Simulation summary

Ca7Ti8SnO24 (space group I-4m2)
functional: DD-r²SCANH with spin-orbit coupling
calculated bandgap energy: 3.03 eV

HfSnO4 (space group P2/c)
functional: r2SCAN
EST(h⁺): 0.70 eV
single-particle level of the hole polaron measured from the VBM: 1.89 eV
O-centered hole polaron level depth: 1.89 eV

Cu3VTeS3 (space group R3m)
functional: r2SCAN
bulk modulus K: 45 GPa

ZnAl2Te4 (space group I-4)
functional: HSE06
calculated bandgap energy: 2.45 eV

Y6N5 (space group C2/m)
functional: r2SCAN
mass density: 5.61 g/cm^3
energy above the lowest-energy combination of other phases: 10 meV/atom
E_coh: 6.20 eV atom⁻¹
DOS at the Fermi level: 0.19 per eV per atom

Cd2ZnSe3 (space group Cc), (33-1) face
functional: r²SCAN+rVV10
surface energy: 0.50 J/m²

Ca2SnO4 (space group Fd-3m)
functional: HSE06
calculated bandgap energy: 3.84 eV
expt.: Ca2SnO4 (Pbam): band gap = 5.05 eV

cubic BaZrO3
functional: r²SCAN0
E_form: -3.66 eV atom⁻¹
expt.: formation enthalpy = -1779.5 kJ/mol (298 K)

M'-TmTaO4
functional: r2SCAN
mean atomic volume: 11.8 Å3/atom

DyNiAl2 (space group Cmcm), (130) face
functional: RPA, on RPBE's structures
adsorption energy ΔE_ads of H at the random-phase approximation (RPA) level: -0.81 eV
E_ads^RPA(CO): -1.35 eV
RPA adsorption energy of H relative to that of CO: 0.54 eV

Li2Zn2W2O9 (space group P2_1/c), no spin
functional: r2SCAN
mean atomic volume: 10.6 Å3/atom

Ca4Mn2O7 (space group Cmce), temperature: 1600
functional: PET-OMat, by classical dynamics
average linear CTE (300–1600 K, MD with a universal MLIP): 21.2 10⁻⁶/K

Y3PTe3 (space group P2_1/m)
functional: r²SCAN+rVV10
G: 29 GPa
Young's modulus E: 72 GPa

CaCoOS (space group P6_3mc)
functional: r²SCAN+rVV10
magnetization M: 0.00 μ_B/atom

Ag2ZnSiTe3S (space group Cm)
functional: r2SCAN
mean atomic volume: 27.4 Å3/atom

Bi4O4Te3 (space group Amm2)
functional: r2SCAN
mass density: 8.72 g/cm^3
energy above the lowest-energy combination of other phases: 128 meV/atom
E_coh: 3.23 eV atom⁻¹
DOS at the Fermi level: 0.08 per eV per atom

AgCd2GaS4 (space group I-42m), (001) face
functional: r2SCAN
surface energy: 0.57 J/m²

Y2AsS (space group R-3m), (10-17) face
functional: r2SCAN
surface energy: 0.98 J/m²

WSi15N32 (space group R-3)
functional: r2SCAN
remark: the magnetic order is undecided
magnetization M: 0.04 μ_B/atom

Ca3Ni7B2 (space group R-3m)
functional: r2SCAN
magnetization M: 0.00 μ_B/atom

Pd6Au2Al (space group C2/m)
functional: r2SCAN
magnetization M: 0.00 μ_B/atom

Ru2FeSi (space group Fm-3m), (110) surface
functional: r2SCAN
vacuum work function: 4.66 eV

BaCaGaF7 (space group P2_1/c)
functional: r2SCAN
E_form: -3.75 eV atom⁻¹

beta-Rb2C2O4
functional: HSE06
calculated smallest direct gap: 4.66 eV
calculated band-gap energy (incl. SOC): 4.66 eV